* Au2PtLa (space group C2/c, #15), P = 3 GPa: HSE computed E_g 0.0 eV
* Pt14MoV (space group Imm2, #44): GGA-PBEsol formation energy per atom -0.1 eV atom⁻¹
* GaAl3Mn3YO12 (space group R-3, #148), 120° magnetic order: GGA-PBEsol maximum atom-resolved spin moment 3.131 μ_B, energy relative to the ferromagnetically initialized state -26.98 meV per Mn atom
* CoMoNb (space group P1, #1): HSE (remark: doubtful: it includes the strain energy of another functional's geometry) total-energy difference E − E(ordered I4mm) 78.90 meV per atom
* Co4IrTa (space group F-43m, #216), (001)-plane biaxial strain: +1.5%: MVS DOS within ~0.2 eV of E_F 1.023 states/eV per atom, degree of spin polarisation around E_F -65.00 %, maximum atom-resolved spin moment 1.853 μ_B
* Li4Y3Ge4 (space group Immm, #71), using the Y3Cu4Ge4 cell parameters: HISS DOS within ~0.4 eV of E_F 0.174 states/eV per atom
* LiPdSr2As2 (space group P-6m2, #187), uniaxial [010] strain of +1%, laterally clamped: r²SCAN DOS within ~0.2 eV of E_F 0.482 states/eV per atom, E_strain 0.840 meV per atom, σ_uniaxial (tensile > 0) 1.226 GPa
* AlGa (space group R-3m), -1.5% biaxial strain in the (0001) plane, other dimensions held: MACE-MPA-0 (machine-learned potential) E_strain 4.058 meV per atom, average in-plane normal stress (+ tensile, − compressive) -2.639 GPa
* GaNiPdHf (space group F-43m, #216): RPA@r2SCAN formation energy per atom -0.6 eV atom⁻¹
* GaPtNiRu (space group F-43m, #216): GGA-PBEsol formation energy per atom -0.1 eV atom⁻¹
* SiO2 (space group P21/c, #14), -3% (001) biaxial strain, out-of-plane dimension fixed: GGA-PBEsol avg. NN distance r_NN 1.613 Å, minimum first-shell coordination distance d_min of Si 1.605 Å, d_max from Si to its first coordination shell 1.628 Å
* Y3GaO6 (space group Cmc21): DD-RSH-CAM threshold energy for strong absorption (10 per micrometer) 7.468 eV, reflectivity at 589 nm 8.651 %, index of refraction at 589 nm 1.833, extinction coefficient k at 589 nm 0.000, index of refraction at 193 nm 2.102, extinction coefficient k at 193 nm 0.000
* Al6Au5Ag3 (space group Amm2, #38), P = 7.5 GPa: EAM (force field) average volume per atom 16 Å3/atom
* TlZn7Ba2 (space group P-4m2, #115): optPBE-vdW DOS within ~0.2 eV of E_F 0.702 states/eV per atom
* XeF4 (space group I4/m): HSE06+D3 unit cell dimension a 5.580 Å, lattice parameter c 5.454 Å, D_calc 4.054 g/cm3, avg. NN distance r_NN 1.949 Å, minimum first-shell coordination distance d_min of F 1.949 Å, d_max from F to its first coordination shell 1.949 Å [lab value: XeF4 (solid, P21/c): density 4100 kg/m³ (298 K)]
* Co2FeTa2 (space group Immm, #71): GGA-PBEsol D_calc 13.35 g/cm3, avg. NN distance r_NN 2.362 Å, unit cell dimension a 3.804 Å, cell parameter along the b axis 4.749 Å, lattice parameter c 7.376 Å, mean bond length between the Ta site and its 15 nearest neighbours 2.841 Å